Cl3H4NPb (R3) was studied in r²SCAN, where its E_hull equals 24 meV per atom, its atomisation energy per atom equals 3.20 eV atom⁻¹, its mass density equals 3.13 g/cm^3 and its ΔE_f with SOC equals -0.850 eV atom⁻¹.

Within r²SCAN, AgAu4Mg (C2/m) is found to have a principal EFG component V_zz at the Mg site of 0.44 ×10²¹ V/m², a quadrupole asymmetry parameter for magnesium of 0.62, an unsigned quadrupole coupling constant (QCC) of Mg of 2.10 MHz, a frequency of the uppermost Mg NQR line of 0.591 MHz, a principal EFG component V_zz at the Ag site of 5.89 ×10²¹ V/m² and a quadrupole asymmetry parameter for silver of 0.44.

GaMgRh (P-62m) was studied in r²SCAN, where its average Bader volume of Mg equals 6.0 Å³, its average Bader volume of Rh equals 26.6 Å³ and its average Bader volume of Ga equals 15.9 Å³.

Br2Cl2Ir (P2/m) was studied in r²SCAN+rVV10, where its density of electronic states at ε_F equals 0.57 per eV per atom.

Within r²SCAN, MnO6Pd2 (Pnnm) is found to have an E_hull of 22 meV per atom, an atomisation energy per atom of 4.11 eV atom⁻¹ and a mass density of 6.71 g/cm^3.

Cl6GePbRb2 (P1) was studied in r²SCAN+rVV10, where its calculated electronic band gap equals 1.95 eV.

PtRh4Ru4 (I4/mmm) was studied in r²SCAN, where its rigidity modulus equals 183 GPa, its Young's modulus equals 457 GPa, its Poisson's ratio ν equals 0.25, its mass density equals 13.5 g/cm^3, its bulk modulus equals 302 GPa and its A^U equals 0.21.

AgI2O6 (P21) was studied in r²SCAN, where its net magnetic moment μ equals 0.00 Bohr magnetons per atom.

Within r²SCAN, AlCuIrMg (F-43m) is found to have a nearest-neighbour Ir–Al distance of 2.62 Å, a nearest-neighbour Mg–Cu distance of 2.62 Å and a nearest-neighbour Mg–Ir distance of 2.62 Å.

Within r²SCAN+U, CoF6Li2Na (P1) is found to have a Co 3d electron count per atom (filled states) of 6.6, a band center ε_3d − E_VBM of occupied Co states of -4.23 eV, a F 2p electron count per atom (filled states) of 5.7 and a band center ε_2p − E_VBM of occupied F states of -1.96 eV.

Within r²SCAN, Au2La6ORu (P21/c) is found to have a density of electronic states at ε_F of 0.77 per eV per atom.

V4O5F7 (P1) was studied in HSE06, where its calculated electronic band gap equals 2.90 eV.

C10H15N5O2 (P-1) was studied in r²SCAN+rVV10, where its mean atomic volume equals 8.5 A^3/atom.

As3BiPt4Sr2 (P-4m2) was studied in r²SCAN, where its principal EFG component V_zz at the Sr site equals 1.50 ×10²¹ V/m², its quadrupole asymmetry parameter for strontium equals 0.05, its unsigned quadrupole coupling constant (QCC) of Sr equals 11.1 MHz, its frequency of the uppermost Sr NQR line equals 1.85 MHz, its principal EFG component V_zz at the Bi site equals -40.3 ×10²¹ V/m² and its quadrupole asymmetry parameter for bismuth equals 0.00.

Br6HgRb2Tl2 (C2/m) was studied in r²SCAN+rVV10, where its band center ε_5d − E_VBM of occupied Hg states equals -5.75 eV, its Br 4p electron count per atom (filled states) equals 5.6 and its band center ε_4p − E_VBM of occupied Br states equals -1.60 eV.

AgInOY4 (Cmcm) was studied in r²SCAN, where its Fermi-level DOS projected onto Y 4d orbitals (per eV per Y atom) equals 0.25, its Fermi-level DOS projected onto Ag 4d orbitals (per eV per Ag atom) equals 0.017, its Fermi-level DOS projected onto In 5s orbitals (per eV per In atom) equals 0.004, its Fermi-level DOS projected onto In 5p orbitals (per eV per In atom) equals 0.13 and its Fermi-level DOS projected onto O 2p orbitals (per eV per O atom) equals 0.010.

Within r²SCAN, 6-manganese tetraphosphide (P-1) is found to have an average Bader volume of Mn of 9.9 Å³ and an average Bader volume of P of 15.6 Å³.

Within r²SCAN, As4Cu6S12Zn3 (R3) is found to have an electron DOS mass m_de of 1.2 m₀, a conduction band effective density of states N_c at 300 K of 3.3e+19 per cm³, an energy difference between the first and second conduction bands of 0.34 eV, a hole effective mass m_h* of 0.77 m₀, a valence band DOS mass of 1.6 m₀ and a N_v at 300 K of 5e+19 per cm³.

AcCrOSe2 (C2/m) was studied in r²SCAN, where its calculated fundamental gap including spin–orbit effects equals 0.00 eV.

Be2H2LiP (P21/m) was studied in HSE06, where its calculated minimum direct band gap equals 4.22 eV and its calculated fundamental gap including spin–orbit effects equals 3.80 eV.

Within r²SCAN, Cu2SiSnY2 (P-6m2) is found to have a resistivity × MFP, worst axis of 99.6 ×10⁻¹⁶ Ω m².

Within r²SCAN, Au2LiMg4Pd (R-3m) is found to have a DOS at the Fermi level (SOC included) of 0.29 per eV per atom.

Ce2CmO6 (P-3m1) was studied in r²SCAN, where its ratio of absorption cross-section to particle volume for a small sphere suspended in water at wavelengths of 400 to 700 nm equals 8.4 μm²/μm³ and its ratio of absorption cross-section to particle volume for a small sphere suspended in water at wavelengths of 700 to 1350 nm equals 1.2 μm²/μm³.

Ga4I5Tl (Immm) was studied in r²SCAN+rVV10, where its Tl 6s electron count per atom (filled states) equals 2.0, its band center ε_6s − E_VBM of occupied Tl states equals -4.77 eV, its Tl 6p electron count per atom (filled states) equals 1.0, its Ga 4s electron count per atom (filled states) equals 1.9, its band center ε_4s − E_VBM of occupied Ga states equals -4.01 eV and its Ga 4p electron count per atom (filled states) equals 1.1.

As2CdEuMg (P3m1) was studied in HSE06, where its calculated minimum direct band gap equals 0.85 eV.

Cd3Cl8Sn (R-3m) was studied in HSE06, where its calculated electronic band gap equals 3.34 eV.

Au3Cu4Mg2 (C2/m) was studied in r²SCAN, where its unscreened intraband plasma energy equals 7.29 eV, its lowest of the three principal unscreened plasma energies equals 6.59 eV, its localized surface plasmon resonance quality factor −ε_1/ε_2 at 633 nm equals 2.3, its solar absorptance α_s (opaque) equals 22 %, its daylight transmittance of a 10 nm film equals 44 % and its width of the hyperbolic region equals 0.00 eV.

C9H14N2O2 (P21) was studied in r²SCAN+rVV10, where its nearest-neighbour H–N distance equals 1.03 Å, its nearest-neighbour C–H distance equals 1.09 Å, its nearest-neighbour C–O distance equals 1.23 Å and its nearest-neighbour C–N distance equals 1.33 Å.

EuGdO8P2 (I-4m2) was studied in r²SCAN, where its E_f equals -3.11 eV atom⁻¹.

AsIr2SiSr (I4mm) was studied in r²SCAN, where its rigidity modulus equals 70.9 GPa, its Young's modulus equals 170 GPa, its Poisson's ratio ν equals 0.20, its mass density equals 10.3 g/cm^3, its bulk modulus equals 75.6 GPa and its A^U equals 1.6.

SrMg5Pt2 (Immm) was studied in r²SCAN, where its DOS at the Fermi level (SOC included) equals 0.53 per eV per atom.

Pd3Rb2S4 (Fddd) was studied in r²SCAN, where its electron effective mass along [010] equals 0.91 m₀, its electron m* (∥ c) equals 1.3 m₀ and its m_e* along a equals 1.7 m₀.